InAs [F-43m], under a constant hydrostatic pressure of 8 GPa, in tension along [100], other stresses relaxed, stress and strain counted from the hydrostatic state | DFT-r2SCAN (remark: past the first instability in r2SCAN) | transverse strain (along [010], at 32.5% tensile strain) -11.2 %
rutile SnO2 [P42/mnm], As on O's site, in the growth that favours it most, with chemical potentials relative to the elements of -0.01 eV for As and -2.73 eV for O | r2SCAN with HSE06 band edges (remark: an unsure finite-size correction; not checked against measurements) | formation energy with Fermi level at valence band top (charge +7) -5.76 eV | formation energy with Fermi level at valence band top (charge +5) -6.46 eV | formation energy with Fermi level in mid gap 0.67 eV
zinc blende AlP, P-site Sn, charge +1, 2 unpaired electrons, no free-carrier scattering, 1e20 defects/cm³ | r2SCAN + T-matrix and Boltzmann transport (remark: this method missed its lab check on dopants that give free carriers; the defect's scattering is probably a little low; leaves out scattering by the defect's spin or reorientation; rough, as its electronic state depends on the k-points) | lattice thermal conductivity at 300 K (free paths limited by boundaries to 20 nm) 9.28 W/(m K) | lattice thermal conductivity at 300 K (free paths limited by boundaries to 100 nm) 15.6 W/(m K) | lattice thermal conductivity at 300 K (free paths limited by boundaries to 1000 nm) 20.7 W/(m K)
wurtzite GaN [P63mc], F on N's site next to Zn on Ga's site, charge 0, spin 1/2, about C1 symmetry, nucleus: N with 4 Ga at 1.94 to 1.96 Å, 1.96 Å from the atom with the most spin, the lower in isotropic coupling's size of 2 such | DFT-HSE06 (remark: this charge is never the stable one) | net p spin on the atom (in its PAW sphere) 0.033 electrons
bare TiN(100), In atom (in CH3In; bonded to C, and to 2 Ti of the surface) of the adsorbed product of the step InMe2* → InMe* + Me* (earlier: InMe3 dissociates at its bond to Me), coverage 0.86 per nm² | r2SCAN+rVV10 (remark: the program warned about the relaxation's electronic state; the product may have lower forms) | bond length In-C 2.25 Å | shortest bond length In-Ti (to the surface) 2.81 Å | longest bond length In-Ti (to the surface) 3.14 Å | height above the adsorbate-free surface's top heavy atom 2.4 Å
zinc-blende GaSb [F-43m], Ga on Sb's site next to a vacancy of Sb, charge -1, atom: Ga with 3 Sb at 2.60 to 2.61 Å, 3.2 Å from the defect | DFT-r2SCAN | Bader charge of Ga (ground state) 0.29 e
W on tetragonal WSi2(112), Si-terminated and precovered with 4.8 CH fragments/nm², 1.24 nm² cell | rev-vdW-DF2 (remark: the layer rearranges into a higher form than its reference, and a lower one may exist) | net Bader charge on the adsorbate 0.80 e | work function change on adsorption 0.10 eV | highest harmonic wavenumber of the adsorbate 233 cm-1
PbZrO3 [Pbam], Zr-site Mn, with the pure elements as reservoirs | DFT-HSE06 (remark: a hybrid suits this metal reservoir poorly; not checked against measurements) | formation energy with Fermi level in mid gap 5.12 eV | most stable charge with Fermi level in mid gap -1 e | formation energy with Fermi level at valence band top (charge 0) 5.89 eV | formation energy with Fermi level at valence band top (charge -1) 7.08 eV | formation energy with Fermi level at valence band top (charge -2) 9.05 eV
bixbyite In2O3 [Ia-3], In-site Mo neighboring In-site Ga, charge +1, spin 1, on the In site with 6 O at a mean 2.18 Å and the In site with 6 O at a mean 2.19 Å, about C1 symmetry, nucleus: In with 6 O at 2.12 to 2.25 Å, 3.32 Å from the atom with the most spin | DFT-HSE06 (remark: the isotropic part lacks core polarization) | isotropic ¹¹⁵In hyperfine coupling a 112 MHz | axial ¹¹⁵In hyperfine coupling b (A∥ = a + 2b) 1.89 MHz
Hf0.5Zr0.5O2:La (Pca2₁, 12.5% cation-site substitution, 3.12% of O sites vacant for charge balance), clamped to the polar phase's (001) plane at +2% biaxial strain, in its own lowest orientation, one quasi-random Hf14Zr14La4O62 cell | DFT-r2SCAN (remark: not checked against measurements; the best-oriented polar phase is strongly distorted) | shortest edge of the pseudocubic cell 5.075 Å | middle edge of the pseudocubic cell 5.228 Å | longest edge of the pseudocubic cell 5.414 Å
Sn(CH3)2(OH)-OSn(OH)2CH3 cluster (model of a Sn-oxo resist) undergoing Sn-O bond cleavage by HF2⁻ in aqueous solution, 3 further explicit waters, etchant at 1 mol/L, a path on which the metal first binds the new group | ωB97M-V/C-PCM//B3LYP-D4 (remark: this method missed its lab check; no saddle was found, so a constrained structure stands in for it; includes the metal's uptake of water; the metal may hold too few waters; forms with a further bridge, which can be much lower, were left out) | Gibbs energy of the second transition state relative to the separated reactants (Sn-F forms, 25 °C) -2.3 kJ/mol | Gibbs energy of the fourth transition state relative to the separated reactants (Sn-O breaks, 25 °C) -14.0 kJ/mol
GaN:Sr,Ge (8.33 and 8.33 cat%, respectively), layered hexagonal structure with the layers fixed flat, stress-free, one quasi-random Ga40Sr4Ge4N48 cell | DFT-r2SCAN (remark: not checked against measurements) | lattice constant a 3.395 Å | lattice constant c 4.713 Å
gaseous MgCl(OEt), name: chloro(ethoxo)magnesium | G0W0@ωB97X-D3(BJ)//ωB97X-D3(BJ) (remark: not checked against measurements) | binding energy of occupied level 2 (counted from the highest, with levels of like energy grouped) 11.6 eV | binding energy of occupied level 3 (counted from the highest, with levels of like energy grouped) 12.6 eV | binding energy of occupied level 4 (counted from the highest, with levels of like energy grouped) 13.3 eV | binding energy of occupied level 5 (counted from the highest, with levels of like energy grouped) 14.2 eV | binding energy of occupied level 6 (counted from the highest, with levels of like energy grouped) 15.7 eV | binding energy of occupied level 7 (counted from the highest, with levels of like energy grouped) 15.9 eV
ordered Hf0.5Zr0.5O2 [Pc], Hf-site W neighboring Zr-site Al, polar orthorhombic phase, Hf and Zr in alternate (001) planes, charge -3, spin 1, about C1 symmetry, nucleus: Zr with 7 O at 2.06 to 2.45 Å and 1 W at 2.77 Å, 2.77 Å from the atom with the most spin | PBEsol on HSE06 geometries (remark: not checked against measurements) | quadrupole coupling eQVzz/h of ⁹¹Zr 30.7 MHz
AlP:O (F-43m, N_O = 3.8×10²⁰ cm⁻³, 1.56% of P sites), periodic array of neutral dopants, at the undoped r2SCAN lattice, site symmetry 3m, no spin-orbit coupling | LAK on r2SCAN geometries (remark: not checked against measurements) | shift of the valence band edge on doping (aligned at the host's cores) -0.008 eV | spectral weight kept by the valence band edge 95 % | share of the valence band edge on O 0.2 % | spin splitting of the valence band edge (minority minus majority) 0.004 eV | shift of the conduction band edge on doping (aligned at the host's cores) 0.004 eV | spectral weight kept by the conduction band edge 84 %
Sn_4 on single-layer WS2, lowest flat-lying form | r2SCAN+rVV10 (remark: the flat form isn't level) | shortest Sn-Sn distance within the cluster 2.81 Å | shortest distance to a surface S atom 2.87 Å | net Bader charge on the cluster 0.24 e | net Hirshfeld spin moment on the cluster 0.0 μB | adhesion energy against the free cluster frozen in this shape (positive if bound) 0.87 eV
c-Si, Co in an interstitial position neighboring a substitutional Sn atom, charge +1, spin 1, about C2v symmetry | DFT-HSE06 | net spin on all the Co atoms 1.81 electrons | net spin on all the Si atoms 0.20 electrons | net spin on all the Sn atoms -0.01 electrons
dangling bond on a Ge atom back-bonded to two Ge and one Si, near the interface between SiO2 and unstrained Si0.25Ge0.75(001), 0.5 Å into the Si0.25Ge0.75 from interface 2, total charge 0, reaction: Ge-H + H2O → Ge-OH + H2 | RPBE (remark: one path at one site in one model; not checked against measurements) | forward barrier 1.99 eV
m-HfO2(-111) surface with mixed hydroxylation, 2.3 bridging and 2.3 terminal OH per nm², reaction O-H* + Cu(acac)2 → O-Cu(acac)* + Hacac (first ligand exchange), 1.31 nm² cell | RPBE//r2SCAN+rVV10 (remark: r2SCAN+rVV10 missed its lab check on barriers; a higher saddle may lie on the way; a lower path may exist; crowded by its periodic images) | activation barrier (from the adsorbed state) 1.34 eV | transition-state energy (relative to the separated reactants) 1.74 eV | reverse barrier (from the adsorbed products) 0.34 eV
gaseous Hf(NMe2)2(OMe), name: bis(dimethylamido)(methoxo)hafnium | G0W0@ωB97X-D3(BJ)//ωB97X-D3(BJ) (remark: not checked against measurements) | binding energy of occupied level 13 (counted from the highest, with levels of like energy grouped) 15.3 eV | binding energy of occupied level 14 (counted from the highest, with levels of like energy grouped) 15.4 eV | binding energy of occupied level 15 (counted from the highest, with levels of like energy grouped) 16.0 eV | binding energy of occupied level 16 (counted from the highest, with levels of like energy grouped) 19.8 eV | binding energy of occupied level 17 (counted from the highest, with levels of like energy grouped) 21.8 eV | binding energy of occupied level 18 (counted from the highest, with levels of like energy grouped) 22.7 eV
Zn cluster with 4 atoms on a free-standing MoS2 single layer containing V_S at one in 16 top S sites, lowest flat-lying form | r2SCAN+rVV10 (remark: the flat form isn't level) | shortest Zn-Zn distance within the cluster 2.43 Å | shortest distance to a surface S atom 2.61 Å | net Bader charge on the cluster 0.84 e | net Hirshfeld spin moment on the cluster 0.2 μB | adhesion energy against the free cluster frozen in this shape (positive if bound) 3.21 eV
hydroxyl-covered (0001) face of alpha-Al2O3 with 15.3 bridged OH groups/nm², gain peak (mostly the umbrella of CH3 bonded to Si) in the infrared difference spectrum (after less before, reacting groups only, field normal to the surface, 20 cm-1 line width) of the step O-H* + O-SiMe2(NMe2)* → (O)2SiMe2* + HNMe2 (earlier: SiMe2(NMe2)2 binds at O-H and loses NMe2 as HNMe2), 1.4 nm² cell | r2SCAN+rVV10 (remark: not checked against measurements; the product may have lower forms) | infrared intensity gained (per cell, as that of one line of the same height) 29 km/mol
β-ZrF4(100) surface, ligand transfer F* + In(CH3)3 → CH3* + InF(CH3)2, which hands CH3 to a top Zr atom (originally bonded to 6 F), 1.54 nm² cell | r2SCAN+rVV10 | Bader charge of the reacting Zr atom at the transition state 2.78 e | Bader charge of the reacting F atom at the transition state -0.72 e | Bader charge of the reacting In atom at the transition state 1.39 e | Bader charge of the reacting C atom at the transition state -0.52 e
intermediate in the aqueous cleavage of the Si-N bond of Si(OSi(OH)3)(OH)2-NHSiH3 (a cluster model of nitride with silica on it) by HF with HCl, 3 further explicit waters, etchant at 1 mol/L, its parts already together, associative path; at this point: adduct | ωB97M-V/SMD//B3LYP-D4 | Si-N Wiberg bond order (bond to the leaving group) 0.42 | intrinsic atomic orbital charge on the central Si 1.91 e | intrinsic atomic orbital charge on the leaving N -0.94 e | Si-F Wiberg bond order (new bond) 0.49
bare rutile TiO2(110), ordered monolayer of the amine C18H39N (R-NH2 → RNH2*, R = octadecyl), 3.49 molecules per nm², 2 per cell | rev-vdW-DF2 (remark: sensitive to the slab's thickness) | number of gauche bonds in the tails 0 per cell | mean number of bonds to the surface 1 per molecule | mean bond length from the molecule's N to the surface's Ti 2.31 Å
amorphous indium gallium zinc oxide with an atomic ratio of In:Ga:Zn = 1:3:2, In atom (bonded to 6 O; 3.08 Å from the defect) at interstitial H (charge -1; as a hydroxyl; nearest metals Ga at 2.4 Å, Zn at 2.5 Å, In at 2.6 Å, Zn at 2.8 Å and Zn at 2.8 Å) | DFT-r2SCAN (remark: not checked against measurements; a learned potential made the glass; metals trap two of the electrons, and in HSE06 such forms are almost never as stable as charge +1; without the cell's charged background, about 0.2 eV higher per unit of positive charge; with the core hole its sign may differ) | initial-state In 1s binding-energy shift (relative to its element's mean in the defect-free film) -0.54 eV | initial-state In 1s binding-energy shift (relative to the same atom without the defect) -0.19 eV
reactant complex of the gas-phase abstraction Rh(EtCp)(chd) + F → Rh(cyclo[C(CHCH3)CHCHCHCH])(chd) + HF, doublet; chd: 1,3-cyclohexadiene | r2SCAN-D4//ωB97X-D3(BJ) (remark: not checked against measurements) | enthalpy at 298 K relative to the separated reactants -260.4 kJ/mol
MgF2(110) slab, ligand transfer F* + SiBr4 → Br* + SiFBr3, which hands Br to a top Mg atom (originally bonded to 5 F), 1.58 nm² cell | HSE06-D3(BJ)//r2SCAN+rVV10 (remark: r2SCAN+rVV10 missed its lab check on barriers; a more strongly bound state lies off this path) | overall barrier (largest rise from any state to a later one, desorption included) 0.73 eV
amorphous In-Zn oxide (In:Zn = 1:2), O atom (neighbours Zn at 1.97 Å (which has 4 O), Zn at 1.98 Å (4 O), Zn at 1.99 Å (5 O), In at 2.20 Å (5 O); 2.56 Å from the defect) at interstitial H (charge -1; as H on metal; nearest metals Zn at 1.8 Å, In at 1.9 Å, In at 2.3 Å, Zn at 2.8 Å and Zn at 3.2 Å) | HSE06 on r2SCAN geometries (remark: such values missed their lab check; a learned potential made the glass; usually not the lowest form at this charge; includes a lasting rearrangement of the glass) | quadrupole coupling C_Q of ¹⁷O -2.06 MHz | field-gradient asymmetry η 0.80
Ir [Fm-3m], decohesion at a (111) layer of tellurium atoms substituting for iridium, 3.91 Te per nm² or 1 per 4 primitive cells of the plane, neutral cell, cut between atomic planes 2.22 Å apart | PBEsol on rescaled r2SCAN geometries (remark: the same calculation in r2SCAN missed its lab check) | change in the relaxed work of separation per Te atom (its segregation energy from the crystal to the new surface, negative if it embrittles) -3.04 eV | relative change in the relaxed work of separation (from the pure crystal's) -36.0 %
amorphous indium gallium zinc oxide with an atomic ratio of In:Ga:Zn = 4:2:3, O atom (neighbours Ga at 1.81 Å (which has 3 O), Ga at 1.84 Å (4 O), Zn at 1.98 Å (4 O); 2.88 Å from the defect) at an O vacancy holding one H (charge -1; as H on metal; the missing O was bonded to 2 In and 1 Ga; nearest metals In at 1.8 Å, In at 1.8 Å, Ga at 2.1 Å, In at 3.1 Å and Ga at 3.2 Å) | LAK on r2SCAN geometries (remark: such values missed their lab check; a learned potential made the glass; it may ionize in a larger cell; metals trap two of the electrons, and in HSE06 such forms are almost never as stable as charge +1) | quadrupole coupling C_Q of ¹⁷O 4.59 MHz | field-gradient asymmetry η 0.75
(010)-oriented β-Ga2O3 with a hydroxylated surface (terminal OH: 5.8 × 10¹⁴ cm⁻², bridging OH: 5.8 × 10¹⁴ cm⁻²), N atom (in C6H18N3Ti; bonded to 2 C and Ti, and to Ga of the surface) of the adsorbed product of the step O-H* + Ti(NMe2)4 → O-Ti(NMe2)3* + HNMe2, coverage 0.73 per nm² | r2SCAN ΔSCF on r2SCAN+rVV10 geometries (remark: its lab check passed, but had no case like this; the product may have lower forms) | core-level N 1s binding energy (from the vacuum level of the adsorbate-free surface, calibrated to one measured line) 402.81 eV